When an O atom (bonded to 1 In and 2 Ga; 3.12 Å from the defect) at an O vacancy (charge 0; the missing O was bonded to 1 In, 1 Ga and 2 Zn; nearest metals Ga at 1.7 Å, Zn at 1.8 Å, Zn at 2.3 Å, In at 2.4 Å and Zn at 3.2 Å) in amorphous InGaZnO4 (a-InGaZnO4) is calculated with LAK on r2SCAN geometries (remark: such values missed their lab check; a learned potential made the glass), the quadrupole coupling C_Q of ¹⁷O is 5.69 MHz. When bis(cyclopentadienyl)ruthenium adsorbed on a full inhibitor layer of bis(dimethylamino)dimethylsilane (bound by SiMe2(NMe2)2 + H* → SiC4H12N* + C2H7N; 2.1 per nm²), less one molecule per cell, on amorphous SiO2 with 4.1 OH per 100 Å² of surface (1.45 nm² supercell, gas pressure 10 Pa) is calculated with transition-state theory on rev-vdW-DF2//r2SCAN+rVV10 (remark: not checked against measurements; one patch of a glass that a learned potential made; the reference layer relaxed to a lower form; the slab has a lower form; with estimated vibrations), the log10 of the equilibrium fractional coverage by the intact molecule, ignoring reactions (250 °C) is -7.2. We ran r2SCAN+rVV10 on AlMe2Cl adsorbed on amorphous HfO2 with 6.7 F per nm² (associative (non-dissociative) adsorption at 0.84 nm⁻²) (remark: one small patch, and a learned potential made the glass; the surface is metastable, as it has a lower form) and found that its shortest bond from adsorbate Cl to surface Hf is 2.66 Å, its shortest bond from adsorbate Al to surface O is 1.88 Å, its largest change in Al-Cl bond length on adsorption is 0.172 Å and its largest change in Al-C bond length on adsorption is 0.034 Å. We ran LAK on r2SCAN geometries on an O atom (bonded to 2 Ga and 2 Zn at 1.85 to 2.28 Å) in non-crystalline In–Ga–Zn oxide with [In]:[Ga]:[Zn] = 1:3:6 (pristine, quenched model 1) (remark: such values missed their lab check; a learned potential made the glass) and found that its quadrupole coupling C_Q of ¹⁷O is 3.85 MHz. We ran rev-vdW-DF2 on surface-bound C2H5 on the (0001) facet of ruthenium (surface cell area 1.02 nm²) and found that its work function (4.9 per nm²) is 3.69 eV, its mean Bader charge per adsorbate (4.9 per nm²) is -0.30 e, its work function (5.9 per nm²) is 3.65 eV, its mean Bader charge per adsorbate (5.9 per nm²) is -0.30 e, its work function (6.9 per nm²) is 3.77 eV and its mean Bader charge per adsorbate (6.9 per nm²) is -0.29 e. We ran transition-state theory on rev-vdW-DF2//r2SCAN+rVV10 on the reaction H* + H* → H2(g) (recombinative desorption) with one atom from each of two neighbouring top atoms that aren't dimerised (SiH-H and GeH-H) on H-covered Si(001)-2×1 (2.36 nm² cell) (remark: r2SCAN+rVV10 missed its lab check on barriers; a lower path may exist) and found that its log10 of the rate constant of crossing the barrier in s⁻¹ (400 °C) is -2.9, its log10 of the rate constant of crossing the barrier in s⁻¹ (600 °C) is 0.9, its log10 of the rate constant of crossing the barrier in s⁻¹ (800 °C) is 3.2 and its log10 of the rate constant of crossing the barrier in s⁻¹ (1000 °C) is 4.9.